DFT results

Crystal  Functional  Remark  Mean bond length [Å]  Formation energy [eV/atom]
a-Mg₀.₃₅Si₀.₃B₀.₂₇Al₀.₀₈OxNy (N/(N+O) = 0.2)  r²SCAN+rVV10  a learned potential made the glass  1.785  -2.48
a-Si₀.₅₇Ba₀.₂₅Al₀.₁₂B₀.₀₆OxNy (N/(N+O) = 0.57)  r²SCAN+rVV10  a learned potential made the glass  2.145  -1.97